Simulation summary

1. W7Ti(112) surface (space group P4/mmm, no. 123): r2SCAN meta-GGA surface energy 3.40 J/m2
2. Be2Ge2As3P (space group C2, no. 5): r2SCAN+rVV10 volume 19.0 Å³/atom
3. V3Ti2Li3O10 (space group P-1, no. 2): HSE06 hybrid DFT largest atomic moment 1.49 μB, lead of parallel spins over the best other order -8 meV per magnetic atom
4. C15 Ni2Hf(331) surface (space group Fd-3m, no. 227), without spin polarization: r2SCAN meta-GGA surface energy 2.36 J/m2
5. InGeSe3 (space group R-3): HSE06+D3 magnetic moment 0.00 μB/atom
6. TaHfGe (space group Pnma, no. 62): r2SCAN meta-GGA density 13.23 g/cm³, energy above competing phases -50 meV/atom, cohesive energy 6.71 eV/atom, states at Fermi level 0.44 per eV per atom
7. AlLi5Si2O8 (space group C2, no. 5): r2SCAN+rVV10 shear modulus 47 GPa, Young's modulus 119 GPa
8. Zr2BS (space group R-3m): r2SCAN+rVV10 density 5.72 g/cm³, energy above competing phases 23 meV/atom, cohesive energy 6.72 eV/atom, states at Fermi level 0.31 per eV per atom
9. Ta2V3Si (space group P63/mmc), (10-13) surface: r2SCAN meta-GGA surface energy 2.87 J/m2
10. Mo2Nb6Hf(110) surface (space group C2/m, no. 12): r2SCAN meta-GGA surface energy 2.51 J/m2
11. BiAuK2 (space group Cmcm, no. 63): r2SCAN+rVV10 density-of-states mass of the electrons 0.47 mₑ, density-of-states mass of the holes 1.41 mₑ, electrons' least distance to the next band, among the states near their edge 0.16 eV, electron mass in the lightest direction 0.19 mₑ, electron mass in the heaviest direction 0.88 mₑ, distance from the electrons' edge to the other spin's 0.00 eV
12. Nb15IrS32 (space group P1, no. 1): r2SCAN meta-GGA formation energy -1.13 eV/atom